Computed values

At the DFT-LDA level, Sc4CdCu2Zn [R-3m] (+1.5% biaxial strain in the (0001) plane) shows a DOS within ~0.2 eV of EF of 0.960 states/eV per atom. At the DFT-LDA level, As1 Cu3 S4 [P4̄3m] shows a DOS within ~0.2 eV of EF of 0.322 states/eV per atom.